{"formula": "amorphous ternary oxide containing indium and zinc in a mole ratio of 2 to 1", "case": "In atom (bonded to 5 O; to 6 O without the defect; 3.23 Å from the defect) at interstitial H (charge -1; as H on metal; nearest metals In at 1.8 Å, In at 1.9 Å, Zn at 2.9 Å, In at 3.0 Å and In at 3.2 Å)", "xc": "HSE06 on r2SCAN geometries", "remark": "such values missed their lab check, which had only other elements; a learned potential made the glass; usually not the lowest form at this charge", "C_Q(¹¹⁵In) [MHz]": -273}
{"formula": "amorphous ternary oxide containing indium and zinc in a mole ratio of 5 to 1", "case": "In atom (bonded to 6 O; 2.57 Å from the defect) at interstitial H (charge +1; as a hydroxyl; nearest metals Zn at 2.3 Å, Zn at 2.3 Å, In at 2.5 Å, In at 2.6 Å and In at 2.7 Å)", "xc": "LAK on r2SCAN geometries", "remark": "such values missed their lab check, which had only other elements; a learned potential made the glass", "C_Q(¹¹⁵In) [MHz]": -235}